Cu4Ca4Sb3As in I4mm was studied in r²SCAN, where its E_form equals -0.76 eV per atom. KNbS3 in R-3 was studied in GGA-PBEsol, where its E_form equals -1.08 eV per atom. Within rev-vdW-DF2, VWMo2Si8 in P4/mmm is found to have an E_form of -0.41 eV per atom. Within r²SCAN, Ga5N2P2As in R3m is found to have an E_form of -0.26 eV per atom.